Simulation summary

LaYCN$_2$O$_2$ [P3m1, #156]
functional: r2SCAN
remark: doubtful
electron effective mass: 0.92 m_e

GaBiS$_4$ [Cmmm, #65]
functional: PBEsol
volume per atom: 22.7 Å3/atom

beta-Nb$_2$C
functional: HSE06
volume per atom: 13.8 Å3/atom

KRbLaYTe4 [P2/m], +1.6% biaxial strain in the (001) plane, other dimensions held
functional: PBEsol
remark: without LO-TO splitting
maximum zone-center phonon frequency (no LO-TO splitting): 157 cm^-1

vacancy-ordered double perovskite Rb$_2$SnCl$_6$
functional: r2SCAN
D$_{calc}$: 3.163 g cm⁻³
avg. NN distance r$_{NN}$: 2.704 Å
lattice parameter a: 10.18 Å
mean bond length between the Sn site and its 6 nearest neighbours: 2.448 Å
measured: a = 10.12 Å (K2PtCl6 type (J11))

Mg2SeTe [P3m1]
functional: r2SCAN+D3(BJ)
volume per atom: 29.3 Å3/atom

Rb$_2$CdF$_4$ [I4/mmm, #139]
functional: HSE12
calculated E$_g$^dir: 7.601 eV

Sr$_2$SeI$_2$ [P$\bar{3}$m1, #164]
functional: rVV10
directional harmonic mean hole mass ⟨1/m$_h$*⟩⁻¹: 0.585 m_e
Hill shear modulus: 10.58 GPa
isotropic Young's modulus in the Voigt–Reuss–Hill (VRH) scheme: 27.21 GPa
stiffness matrix element C11: 40.88 GPa
stiffness matrix element C12: 13.88 GPa

MgAg2SiTe4 [I-42m]
functional: PBEsol
remark: doubtful
static dielectric constant κ: 11.9

LaAuCdSb2 [P3m1], on the lattice of LaAuZnSb2
functional: LDA (VWN)
electronic density of states near the Fermi level (within about 0.2 eV): 0.039 states/eV per atom

InGa$_2$BSb$_3$P [Cm, #8], -1% (010) biaxial strain
functional: r2SCAN
largest In–ligand distance in the first coordination shell: 2.726 Å
(010) out-of-plane strain: 0.757 %

NbNi [P4/mmm], on the lattice of NbPt
functional: LDA
net magnetic moment μ: 0.00 μB per atom

BaNiO3 [P63mc], +1.6% uniaxial strain along [1-100]
functional: MACE-MPA-0 (machine-learned potential)
strain energy per atom: 1.574 meV atom⁻¹
σ$_{uniaxial}$ (tensile > 0): 2.341 GPa

HfCo$_3$ [Pm$\bar{3}$m, #221], same cell size and shape as HfIr$_3$
functional: PBEsol
net magnetic moment μ: 0.69 μB per atom
measured: unstrained HfCo3 (C15, Fd-3m): saturation moment per atom = 0.09 μB

RhIr$_7$ [Fm$\bar{3}$m, #225]
functional: HSE06
lowest optical phonon frequency at Γ (imaginary shown as negative): 114.1 cm^-1

AgAlTe$_2$ [I$\bar{4}$2d, #122], +1.6% uniaxial strain parallel to [110]
functional: r2SCAN
lowest optical phonon frequency at Γ (imaginary shown as negative): 31.53 cm^-1
ε$_∞$ (isotropic average): 7.566
zero-frequency electronic refractive index (directional average): 2.751

InGaPAs [P3m1, #156], same cell size and shape as InAlPAs
functional: LDA
calculated E$_g$^dir: 0.247 eV

Ba$_2$SnI$_6$ [C2/m, #12], same cell size and shape as Sr$_2$SnI$_6$
functional: DD-r2SCANH
calculated E$_g$^dir: 3.863 eV

Ba$_2$CdO$_3$ [Immm, #71]
functional: PBEsol
electron effective mass: 0.57 m_e

ZnTiF$_6$ [Fm$\bar{3}$m, #225]
functional: MS-PBEl
remark: doubtful
directional harmonic mean hole mass ⟨1/m$_h$*⟩⁻¹: 1.238 m_e

BaCaZn [P4/nmm]
functional: HSE06
calculated E$_g$: 0.00 eV

Sc2In2GaN5 [R-3m]
functional: r2SCAN
remark: doubtful
electron effective mass: 0.51 m_e

SrPdAg$_4$ [F$\bar{4}$3m, #216]
functional: PBEsol
electronic density of states near the Fermi level (within about 0.2 eV): 0.234 states/eV per atom
Hill shear modulus: 28.62 GPa
isotropic Young's modulus in the Voigt–Reuss–Hill (VRH) scheme: 77.40 GPa
stiffness matrix element C11: 119.8 GPa
stiffness matrix element C12: 71.24 GPa
stiffness matrix element C44: 31.94 GPa

Mg3RhGa2 [Immm], +2% uniaxial strain along [100], other dimensions held
functional: MACE-MPA-0 (machine-learned potential)
remark: doubtful: it relaxed to a cell whose proportions differ from the given one's by over 8%; without LO-TO splitting
maximum zone-center phonon frequency (no LO-TO splitting): 261 cm^-1